We ran HSE06 ΔSCF on r2SCAN geometries on the nearest metal to an H on metal at an O vacancy holding one H (charge -1; with two electrons trapped on metals) in amorphous oxide with a metal composition of In:Ga:Zn = 5:1:6 (remark: not checked against measurements; a learned potential made the glass; without the cell's charged background, about 0.2 eV higher per unit of positive charge; most sites may ionize in a larger cell; some sites aren't minima in HSE06; some sites include a lasting rearrangement of the glass; most sites are probably less stable than at charge +1) and found that its Ga 2p XPS binding-energy shift from the element's average in the defect-free film (mean over 4 Ga-occupied sites) is 0.12 eV, its minimum Ga 2p core-level binding-energy shift over 4 Ga sites (relative to the Ga mean in the defect-free film) is -0.13 eV and its Ga 2p binding energy minus its mean over Ga atoms in the defect-free film, highest of 4 sites where the atom in question is Ga is 0.56 eV. When a Ga atom (neighbours O at 1.83, 1.85, 1.86 and 1.87 Å; nearest metal Zn at 2.88 Å; 3.97 Å from the defect) at interstitial H (charge +1; as a hydroxyl; nearest metals In at 2.6 Å, Ga at 2.7 Å, Zn at 2.7 Å, Zn at 2.8 Å and Ga at 3.0 Å) in amorphous InGaZnO4 is calculated with LAK ΔSCF on r2SCAN geometries (remark: not checked against measurements; a learned potential made the glass; without the cell's charged background, about 0.2 eV higher per unit of positive charge), the Ga 2p XPS binding energy shift vs. the mean over Ga atoms in the defect-free film is -0.15 eV. When As on N's site next to F on N's site in wurtzite GaN (P63mc) (charge +2, atom: Ga with 2 N at 1.87 Å, 1 As at 2.23 Å and 1 F at 2.28 Å, 2.2 Å from the defect) is calculated with HSE06 ΔSCF on r2SCAN geometries (remark: such values missed their lab check, which had only other elements), the ΔE_B(Ga 2p) relative to the perfect crystal is 1.48 eV. We ran r2SCAN ΔSCF on a Ga atom (neighbours O at 1.83, 1.84, 1.85 and 1.88 Å; nearest metal In at 3.20 Å) in amorphous oxide with a metal composition of In:Ga:Zn = 10:1:1 (quenched structure 4, no defects) (remark: not checked against measurements; a learned potential made the glass) and found that its Ga 2p XPS binding energy shift vs. the mean over Ga atoms in the defect-free film is 0.32 eV. We ran LAK ΔSCF on r2SCAN geometries on the nearest metal to an H on metal at an O vacancy holding one H (charge +1) in amorphous oxide with a metal composition of In:Ga:Zn = 1:2:1 (remark: not checked against measurements; a learned potential made the glass; without the cell's charged background, about 0.2 eV higher per unit of positive charge; some sites include a lasting rearrangement of the glass) and found that its Ga 2p XPS binding-energy shift from the element's average in the defect-free film (mean over 8 Ga-occupied sites) is 0.00 eV, its minimum Ga 2p core-level binding-energy shift over 8 Ga sites (relative to the Ga mean in the defect-free film) is -0.30 eV and its Ga 2p binding energy minus its mean over Ga atoms in the defect-free film, highest of 8 sites where the atom in question is Ga is 0.21 eV. When a Ga atom (neighbours O at 1.90, 1.92, 1.93, 1.95 and 2.00 Å; nearest metal Ga at 2.89 Å; 2.28 Å from the defect) at an O vacancy (charge +2; the missing O was bonded to 1 Ga and 2 Zn; nearest metals Ga at 2.3 Å, Zn at 2.9 Å, Ga at 2.9 Å, Zn at 2.9 Å and Ga at 3.3 Å) in amorphous ternary oxide containing gallium and zinc in a mole ratio of 5 to 1 is calculated with LAK ΔSCF on r2SCAN geometries (remark: not checked against measurements; a learned potential made the glass; without the cell's charged background, about 0.2 eV higher per unit of positive charge), the Ga 2p XPS binding energy shift vs. the mean over Ga atoms in the defect-free film is 0.37 eV. When a Be substitutional on Ga in β-gallium oxide (C2/m) (charge -1, on the Ga site with 4 O at 1.84 to 1.87 Å, atom: Ga with 4 O at 1.83 to 1.87 Å, 2.9 Å from the defect) is calculated with r2SCAN ΔSCF (remark: such values missed their lab check, which had only other elements), the Ga 2p core-level shift relative to the same site in the perfect crystal is -0.41 eV, the Ga 2p XPS chemical shift vs. the mean of all gallium sites in the defect-free crystal is -0.37 eV, the Ga 2p initial-state CLS vs. the equivalent site in defect-free bulk is -0.43 eV and the final-state contribution to the Ga 2p core-level shift relative to the same site in the perfect crystal is 0.02 eV. We ran LAK ΔSCF on r2SCAN geometries on a Ga atom (neighbours O at 1.80, 1.83 and 1.85 Å; H at 1.69 Å; nearest metal Ga at 3.11 Å; 1.69 Å from the defect) at an O vacancy holding one H (charge +1; as H on metal; the missing O was bonded to 2 In and 2 Ga; nearest metals Ga at 2.0 Å, In at 2.1 Å, Ga at 2.3 Å, In at 2.7 Å and Ga at 3.3 Å) in amorphous In-Ga oxide (In:Ga = 3:1) (remark: not checked against measurements; a learned potential made the glass; without the cell's charged background, about 0.2 eV higher per unit of positive charge) and found that its Ga 2p XPS binding energy shift vs. the mean over Ga atoms in the defect-free film is -0.13 eV.